{"formula": "a free-standing (110) film of 6 cation layers cut from tetragonal (P42/nmc) Hf0.5Zr0.5O2", "case": "indexed on a 3.6 × 3.6 × 5.2 Å cell, Hf and Zr in alternate planes, 1×2 cell, bare, held to its symmetry", "xc": "one-shot HSE06 on r²SCAN+rVV10 orbitals and geometries", "remark": "not checked against measurements; keeps its phase only while its symmetry is held; the k-mesh can miss a band edge", "average bulk-based EA of the two surfaces [eV]": 3.17}
{"formula": "m-ZrO2 (010) slab in vacuum (P21/c, 6 cation layers)", "case": "surface loading of 2 NH3 for every 27 Å² of each face", "xc": "HSE06 on r²SCAN+rVV10 geometries", "remark": "not checked against measurements; sensitive to the arrangement of H; the k-mesh can miss a band edge", "average bulk-based EA of the two surfaces [eV]": 0.27}